Computed values

[HSE06 hybrid DFT] Cs₁₆Lu₅Al₁₁O₃₂ [P1, triclinic]: theoretical band-gap energy = 4.8 eV
[r2SCAN meta-GGA] Zr₂Cd₄O [P-3m1, trigonal]: theoretical band-gap energy = 0.0 eV
[r2SCAN meta-GGA] K₄V₅O₁₄ [C2, monoclinic]: theoretical band-gap energy = 1.1 eV
[r²SCAN+D4] BiCl₃ [Cmcm, orthorhombic]: theoretical band-gap energy = 3.2 eV
[vdW-DF-cx] KBaBi [F-43m, cubic]: theoretical band-gap energy = 0.8 eV
[HSE06 hybrid DFT] ScHf₂TiN₅ [Cm, monoclinic]: theoretical band-gap energy = 2.0 eV
[HSE06 hybrid DFT] K₃Cu₃P₂ [R-3m, rhombohedral]: theoretical band-gap energy = 2.1 eV
[HSE06 hybrid DFT] KFeO [I4/mmm]: theoretical band-gap energy = 0.7 eV